Mn atom dissolved interstitially in amorphous SiO₂, charge 0, mean over cells / DD-PBE0 on r2SCAN geometries (remark: not checked against measurements; a learned potential made the glass; charge or spin leaves the guest in some cells) / migration energy barrier to a distance of 10 Å, referenced to the lowest site: 2.21 eV
an extra Na atom in amorphous Nb2O5, charge +1, mean over cells / PBEsol on r2SCAN geometries (remark: not checked against measurements; a learned potential made the glass) / migration energy barrier to a distance of 10 Å, referenced to the lowest site: 1.22 eV
K atom dissolved interstitially in amorphous Ta₂O₅, charge +1, mean over cells / r2SCAN+rVV10 on r2SCAN geometries (remark: not checked against measurements; a learned potential made the glass; a lower path may be missing) / migration energy barrier to a distance of 10 Å, referenced to the lowest site: 2.75 eV
Cu atom dissolved interstitially in amorphous Si₄O₅N₂, charge +1, mean over cells / PBEsol on r2SCAN geometries (remark: not checked against measurements; a learned potential made the glass) / migration energy barrier to a distance of 10 Å, referenced to the lowest site: 1.90 eV
an extra Na atom in amorphous ZrSiO4, charge +1, mean over cells / DD-PBE0 on r2SCAN geometries (remark: not checked against measurements; a learned potential made the glass) / migration energy barrier to a distance of 10 Å, referenced to the lowest site: 1.59 eV
a-SiO₂ (low density) containing one interstitial Cu atom, charge 0, mean over cells / HSE06 on r2SCAN geometries (remark: not checked against measurements; the glass is a bond-switching model) / migration energy barrier to a distance of 10 Å, referenced to the lowest site: 0.31 eV
Rb atom dissolved interstitially in amorphous Al₂O₃, charge +1, mean over cells / HSE06 on r2SCAN geometries (remark: not checked against measurements; a learned potential made the glass; a lower path may be missing) / migration energy barrier to a distance of 10 Å, referenced to the lowest site: 4.77 eV
Na atom dissolved interstitially in amorphous La₂Si₂O₇, charge +1, mean over cells / r2SCAN+rVV10 on r2SCAN geometries (remark: not checked against measurements; a learned potential made the glass) / migration energy barrier to a distance of 10 Å, referenced to the lowest site: 1.90 eV
Ru atom dissolved interstitially in amorphous Ta₂O₅, charge 0, mean over cells / r2SCAN meta-GGA (remark: not checked against measurements; a learned potential made the glass) / migration energy barrier to a distance of 10 Å, referenced to the lowest site: 2.17 eV
one Cu atom inserted into a silicon-rich a-SiN:H network containing 13% hydrogen, charge 0, mean over cells / DD-PBE0 on r2SCAN geometries (remark: not checked against measurements; the glass is a bond-switching model; the guest binds to a flaw of the glass in some cells) / migration energy barrier to a distance of 10 Å, referenced to the lowest site: 1.23 eV
extra K atom in porous organosilicate glass (SiCOH) with two methyl groups to three Si, charge 0, mean over cells / r2SCAN meta-GGA (remark: not checked against measurements; the glass is a bond-switching model; charge or spin leaves the guest in some cells) / migration energy barrier to a distance of 10 Å, referenced to the lowest site: 0.33 eV
K atom dissolved interstitially in amorphous MgSiO₃, charge +1, mean over cells / r2SCAN meta-GGA (remark: not checked against measurements; a learned potential made the glass; a lower path may be missing) / migration energy barrier to a distance of 10 Å, referenced to the lowest site: 2.90 eV